DFT results

DFT-HSE06 predicts that NaCoCaBaN (space group Imma, no. 74) (remark: doubtful: the cell and its end members may not have kept one structure) has a mixing energy relative to Ba2CoNaN and Ca2CoNaN in the P4/mmm structure of 50.69 meV per atom.